First-principles data

| compound | space group | case | theory | result |
|---|---|---|---|---|
| hexagonal Sc2YAlO6 | P-6m2, no. 187 | on the lattice of Sc2InAlO6 | HSE06 hybrid DFT | theoretical smallest direct gap 5.104 eV |
| rhombohedral Sr3Mn2O8 | R-3m, no. 166 | - | DFT (PBEsol) | formation energy -2.39 eV/atom |
| hexagonal BaLi2 | P6/mmm, no. 191 | - | r2SCAN meta-GGA | density of states within about 0.2 eV of the Fermi level 0.709 states/eV per atom; mean Fermi velocity 4.690 10⁵ m/s |
| wurtzite zinc selenide | - | -2.4% biaxial strain in the (10-10) plane | Stillinger-Weber (force field) | lowest optical phonon at the zone centre (negative if imaginary) 78.23 cm⁻¹ |